First-principles data

Q: What does r2SCAN on r2SCAN+rVV10 geometries give for intact adsorbed SiMe3(NMe2) on AlN(0001), with three F for every four top Al atoms (coverage 1.00 per nm²) (remark: the slab has an unscreened polarization field; a bond of the surface opens)?
A: The adsorbate-induced vacuum level shift relative to the adsorbate-free surface is -0.40 eV.